Calculated properties

Q: What does HISS give for a 2D sheet of In3GaSe3S?
A: The computed widest gap near the Fermi level is 2.698 eV and the computed gap between filled and empty levels is 2.698 eV.

Task: estimate the HISS result for rhombohedral Ba3NiO4 (R-3c, no. 167).
Answer: computed widest gap near the Fermi level 4.460 eV, computed gap between filled and empty levels 4.460 eV and largest spin moment on one atom 1.555 μB

Task: estimate the TASK result for monoclinic Bi2Si2O7 (C2/m, no. 12).
Answer: computed widest gap near the Fermi level 3.794 eV and computed gap between filled and empty levels 3.794 eV

Task: estimate the rVV10 result for Pt substituting for Ge in alpha-GeSe (Pnma) (6.25% Pt).
Answer: computed widest gap near the Fermi level 0.629 eV and computed gap between filled and empty levels 0.629 eV
When undoped GeSe (orthorhombic, Pnma) is measured, the band gap is 1.16 eV.